Simulation summary

Q: What does r2SCAN+rVV10 give for tetragonal SnHgAs2 in I-42d?
A: The cell volume per atom is 28.1 Å^3/atom.